DFT results

At the LDA level, Sb substituting for Te in a sheet of MoTe2 (12.5% Sb) (remark: doubtful: the moment doesn't fit the electron count, so bands are partly filled on this k-mesh) shows a cell spin magnetic moment of 0.750 μ_B and a largest single-site spin moment (m$_{max}$) of 0.124 μ_B. According to LDA, a substitutional Sb impurity at the Si site in beta-silicon nitride (1 in 12) (remark: doubtful) has a cell spin magnetic moment of 0.333 μ_B and a largest single-site spin moment (m$_{max}$) of 0.155 μ_B. At the PBEsol level, a substitutional In impurity at the Ge site in SnGe$_{2}$Si$_{3}$N$_{8}$ (C2/m) (12.5% In) (remark: doubtful) shows a cell spin magnetic moment of 0.455 μ_B and a largest single-site spin moment (m$_{max}$) of 0.036 μ_B. According to PBE, a neutral H interstitial in C (Fd-3m) (32-atom cell) has a cell spin magnetic moment of 1 μ_B and a largest single-site spin moment (m$_{max}$) of 0.124 μ_B.